Simulation summary

DD-RSH-CAM predicts that interstitial Ar in β-MoSi2 [P6222] (remark: this charge state isn't settled) has a distance between Ar and its nearest neighbor Mo in the +2 charge state of 2.21 Å, a distance between Ar and its nearest neighbor Si in the 0 charge state of 2.25 Å and a distance between Ar and its nearest neighbor Si in the -2 charge state of 2.32 Å.